Simulation summary

- melt-quenched amorphous InGaZnO4 (quench rate 270 K/ps), O atom (neighbours Ga at 1.83 Å (which has 4 O), Ga at 1.85 Å (4 O), Zn at 1.98 Å (5 O); 3.2 Å from the defect) at an O vacancy holding one H (charge +1; as H on metal; the missing O was bonded to 2 In and 2 Zn; nearest metals Zn at 2.0 Å, Zn at 2.0 Å, In at 2.1 Å, Zn at 3.2 Å and Ga at 3.3 Å): LAK on r²SCAN geometries (remark: such values missed their lab check; a learned potential made the glass; includes a lasting rearrangement of the glass) quadrupole coupling C_Q of ¹⁷O 4.03 MHz, field-gradient asymmetry η 0.70